formula  space group  case  theory  result
Te₂Se  P6₃mc  oxygen replacing selenium, in the growth that favours it most  r²SCAN+rVV10 with HSE06 band edges  formation energy at the VBM for charge state +2 1.09 eV; formation energy at the VBM for charge state +1 1.85 eV; formation energy at the VBM for charge state 0 0.87 eV; formation energy at the VBM for charge state -1 1.66 eV; formation energy at the VBM for charge state -2 2.51 eV
GeSb₄S₇  P2₁/m  sulfur on the antimony site, site 2e at 0.84 0.25 0.03  HSE06  (-/+) charge transition level above the VBM 0.56 eV; (-/+) charge transition level below the CBM 1.07 eV
baddeleyite-type hafnia  -  titanium replacing hafnium neighboring carbon replacing oxygen  HSE06  net spin moment at charge +4 0 μ_B; net spin moment at charge +2 0 μ_B; net spin moment at charge -2 0 μ_B
TiP-type hafnium phosphide(101̄1) slab  -  P termination above Hf and P  r2SCAN  WF 4.04 eV